## Nb3Al3C (space group Fd-3m)
r2SCAN meta-GGA results
tensile strain at the peak stress: 32 %
ideal tensile strength along a cube axis: 28.6 GPa

## ordered Hf0.25Zr0.75C (space group Pm-3m)
r2SCAN meta-GGA results
tensile strain at the peak stress: 20 %
ideal tensile strength along a cube axis: 31.5 GPa

## Mg2Sn (space group P-62m)
r2SCAN meta-GGA results
tensile strain at the peak stress: 40 %
ideal tensile strength along c: 9.00 GPa

## CuVO3 (space group Im-3)
r2SCAN meta-GGA results
tensile strain at the peak stress: 16 %
ideal tensile strength along a cube axis: 28.8 GPa

## K2WCl6 (space group I4/mmm)
r2SCAN meta-GGA results
tensile strain at the peak stress: 7 %
ideal tensile strength along a cube axis: 1.16 GPa

## La16Al13 (space group P-62m)
r2SCAN meta-GGA results
tensile strain at the peak stress: 16 %
ideal tensile strength along c: 5.88 GPa

## Cu6NbO8 (space group I422)
r2SCAN meta-GGA results
tensile strain at the peak stress: 28 %
ideal tensile strength along c: 32.6 GPa